PET-OMat-S (machine-learned potential) gives a neutral Zn vacancy (site 3 of 3) in Mg2CdZn3O6 (space group Pm) (24-atom cell, from the pure elements) a defect formation energy of 5.62 eV. HSE gives neutral interstitial F in trigonal Ba2H3I (space group P-3m1, #164) (cell size N_atoms = 24) a calculated gap between filled and empty levels of 1.373 eV, a net spin moment of the cell of 1 μB and a largest spin moment on one atom of 0.316 μB. HISS gives a (110) slab of tetragonal NiAl5 (space group P4/mmm, #123) (d_slab = 7.9 Å) (remark: doubtful: it includes the strain energy of another functional's geometry) a surface energy of 1.32 J/m2. WC predicts that the (001) surface of CaSnF6 (space group Fm-3m) (4.2 Å film) has an electron affinity of 3.22 eV.